Computed values

r2SCAN gives the Ta_Hf-La_Hf complex in orthorhombic HfO2 (hafnium dioxide) (Pca2_1) (remark: some electrons of La_Hf–Ta_Hf(-6) may be the host's own; La_Hf–Ta_Hf(-6) may not be converged; some electrons of Ta_Hf(-5) may be the host's own; Ta_Hf(-5) may not be converged) a complex binding energy (La_Hf (q = -1) + Ta_Hf (q = -5) ⇌ (La_Hf–Ta_Hf) (q = -6), positive means attraction) of -0.26 eV.